Q: What does HSE06+D3 give for silicon tetrafluoride [C2/c] (+1% equibiaxial strain in (001))?
A: The conduction-band effective mass is 0.64 m_0.

Task: estimate the hybrid DFT (HSE06) result for MgCdZn<sub>2</sub>TeSe<sub>3</sub> [Pm].
Answer: E<sub>form</sub> -0.86 eV atom⁻¹

Q: What does HISS give for Ba<sub>2</sub>CoPtN [P4/mmm] (at p = 4 GPa)?
A: The calculated electronic band gap is 0.00 eV.

Task: estimate the MACE-MPA-0 (machine-learned potential) result for BiAlO3 [P21/m].
Answer: E<sub>form</sub> -2.24 eV atom⁻¹

Task: estimate the DFT (r2SCAN) result for Ag2ScTlS4 [I-4].
Answer: m<sub>h</sub>* (harmonic average over directions) 1.946 m_0

Q: What does DFT (PBEsol) give for Au<sub>2</sub>In<sub>3</sub>Sb<sub>2</sub> [Fmm2]?
A: The calculated electronic band gap is 0.00 eV.

Task: estimate the DFT (PBEsol) result for Ba4YAsO8 [Cmmm].
Answer: volume 15.8 A^3/atom

Q: What does hybrid DFT (HSE06) give for BaIrSnO<sub>6</sub> [P312]?
A: The magnetization M is 0.33 Bohr magnetons per atom.

Q: What does DFT (LDA) give for Mn2Au3Al [P4mm] (remark: doubtful: it includes the strain energy of another functional's geometry)?
A: The E<sub>form</sub> is 0.05 eV atom⁻¹.

Q: What does BEEF-vdW give for Co<sub>7</sub>Ni [Fm-3m]?
A: The volume is 11.0 A^3/atom.

Task: estimate the hybrid DFT (HSE06) result for Cs2TeO2F4 [I4/mmm] (at 2 GPa) (remark: doubtful: two programs disagree under PBEsol).
Answer: volume 20.2 A^3/atom

Q: What does DFT (r2SCAN) give for Fe<sub>2</sub>V<sub>2</sub>O<sub>7</sub> [C2/c]?
A: The E<sub>form</sub> is -2.16 eV atom⁻¹.